Pb₂Ge₃ (R3m, #160); DFT-PBEsol; E_form: 0.25 eV/atom
InAlTe₂ (Pnma, #62); TM (remark: doubtful: it includes the strain energy of another functional's geometry); E_form: -0.26 eV/atom
LiNbCl6 (R-3); vdW-DF-cx; E_form: -1.68 eV/atom
Na₃CrO₈ (I4̄2m, #121); DFT-PBEsol; E_form: -1.17 eV/atom
Ta₃SnC (Cmcm, #63); DFT (r2SCAN); E_form: -0.33 eV/atom
La8Sb2Te4SeS (C2/m); r2SCAN+SOC (remark: doubtful: it includes the strain energy of another functional's geometry); E_form: -1.89 eV/atom
K₂H₂Te (C2/c, #15); PBEsol+D3(BJ); E_form: -0.63 eV/atom
TiTa₂SnC₄ (R3m, #160); DFT (r2SCAN); E_form: -0.24 eV/atom
MnFe5Ga4 (P4/mmm); optB86b-vdW (remark: doubtful: it includes the strain energy of another functional's geometry); E_form: -0.08 eV/atom
Fe₂Co₅Ni₃ (C2/m, #12); DFT-PBEsol; E_form: 0.00 eV/atom
HfZrTi2Cr2Ru2 (P-4m2); DFT-PBEsol; E_form: -0.24 eV/atom
Pd₃Al (I4/mmm, #139); DFT (r2SCAN); E_form: -0.62 eV/atom